First-principles data

- FeP4, (110) surface slab, t ≈ 9 Å, outermost P atoms replaced with Sb: DFT (PBEsol) ionization potential 4.5 eV
- Mg4Pd2Sn5 (space group P2/m, No. 10), substitutional Cd on the Sn site (site 2 of 3), 1-in-15 replacement: SCAN+rVV10 density of states within about 0.4 eV of the Fermi level 0.327 states/eV per atom
- TaRuSi (space group P21/m, No. 11): MACE-MPA-0 (machine-learned potential) volume 15 Å³ per atom
- Ca2Mn3ReO16 (space group Cm, No. 8): r2SCAN+D3(BJ) (remark: doubtful) hole mass (harmonic mean over directions) 4.426 m_e
- CaZnSn (space group Pnma, No. 62), (001) slab, slab thickness = 4.0 Å: DFT (r2SCAN) surface energy 0.8 J/m²
- Co4Al3Ga5 (space group P-43m, No. 215): PET-OMat-S (machine-learned potential) formation energy -0.2 eV per atom
- Cs3NaTe4 (space group Immm, No. 71): DFT (r2SCAN) lattice constant a 5.849 Å, lattice constant b 6.623 Å, lattice constant c 20.61 Å, density 3.877 g/cm³, mean distance to the nearest neighbour 3.266 Å, shortest distance between two atoms 2.784 Å
- Y3Pt2Ni (space group P21/m), neutral Pt vacancy (next to 2 Ni and 7 Y), 24-atom cell, from the pure elements: hybrid DFT (HSE06) (remark: doubtful: it includes the strain energy of another functional's geometry) formation energy 3.1 eV
- Fe2PVO7, (010) surface slab, ~8 Å thick ({11-20} of the parent hexagonal lattice): DFT (PBEsol) electron affinity 5.0 eV
- CdHgZn3Se5 (space group Cm, No. 8): hybrid DFT (HSE06) (remark: doubtful) extinction coefficient at 589 nm 0.291
- Sb2S2Se (space group C2/m, No. 12), substitutional P on the S site (3-fold site), 1-in-12 replacement: DFT-LDA substitution energy 1.2 eV
- TaGaOBr2Cl2 (space group P1): hybrid DFT (HSE06) (remark: doubtful: it includes the strain energy of another functional's geometry) energy of mixing from TaGaOCl4 and TaGaOBr4 in the C2 structure 0.607 meV/atom
- TaSiC2 (space group Cm, No. 8), substitutional Ga on the Si site (site 1 of 2), 1-in-12 replacement: PET-OMat-S (machine-learned potential) substitution energy 0.8 eV
- Zr3GeN (space group Cmcm, No. 63), substitutional Sc on the Zr site (14-fold site), 1-in-18 replacement: DFT (r2SCAN) substitution energy 0.1 eV
- Ba5Ge2Bi (space group I4/mcm, No. 140), neutral vacant Ge site, 32-site supercell: HISS density of states within about 0.4 eV of the Fermi level 0.437 states/eV per atom
- Sr3BiO6 (space group R-3, No. 148), substitutional Sn on the Bi site (site 2 of 2), 1-in-4 replacement: DFT (PBEsol) substitution energy -0.3 eV
- Na2InGaSe4 (space group I-4), (100) surface, 10.1 Å film: optB88-vdW ionization potential 5.5 eV
- Ti5TaIn4 (space group P4/mmm, No. 123), neutral vacant Ta site, 40-site supercell: DFT (r2SCAN) density of states within about 0.4 eV of the Fermi level 0.865 states/eV per atom
- NbPt5Pd2 (space group I4/mmm, No. 139), substitutional Mo on the Nb site, 1-in-5 replacement: DFT (PBEsol) substitution energy 1.8 eV
- Zr2Ta2WC5 (space group C2/m, No. 12): PET-MAD-S 1.6 (machine-learned potential) lowest optical phonon at the zone centre (negative if imaginary) 48.99 cm⁻¹
- Co4AlB (space group I422): PBEsol+DMFT largest lasting moment of a d shell in the paramagnet 0.550 μB, largest instantaneous moment of a d shell 1.498 μB, mass enhancement of the quasiparticles 1.990
- La6SiGe2Se3 (space group P-1, No. 2), substitutional Sn on the Ge site, 1-in-6 replacement: r2SCANh calculated gap between filled and empty levels 0.000 eV
- Cu2HgGeS3Te (space group Cm, No. 8), (010) slab, slab thickness = 7.9 Å: hybrid DFT (HSE06) surface energy 0.3 J/m²
- CuC4N2H4Cl2 (space group C2/m, No. 12): HSE06+D3 mean spacing of the layers 5.940 Å
- Ag7Cu3 (space group P4mm, No. 99): DFT (PBEsol) volume 15 Å³ per atom
- Al2TeSe (space group P3m1, No. 156), substitutional Zn on the Al site (site 2 of 4), 1-in-16 replacement: rev-vdW-DF2 (remark: doubtful) substitution energy 0.6 eV
- Hf2Pd9Sn (space group P4/mmm, No. 123), substitutional Au on the Pd site (site 1 of 4), 1-in-18 replacement: AM05 (remark: doubtful: it includes the strain energy of another functional's geometry) substitution energy 0.8 eV
- Sr2AsCl (space group R-3m, No. 166): PET-OMat-S (machine-learned potential) bulk modulus 27 GPa
- TiTaC2 (space group I41/amd, No. 141), substitutional N on the C site, 1-in-16 replacement: SevenNet-0 (machine-learned potential) substitution energy -1.4 eV
- spinel Mg2GeO4, substitutional B on the Ge site, 1-in-8 replacement: PBEsol+D3(BJ) substitution energy 2.4 eV
- In2Ga2STe3 (space group R3m, No. 160): HISS density of states within about 0.2 eV of the Fermi level 0.298 states/eV per atom
- KCrC4H4O10 (space group C2/m, No. 12), neutral vacant O site (site 2 of 3), 40-site supercell: DFT (PBEsol) net spin moment of the cell 6 μB, largest spin moment on one atom 2.486 μB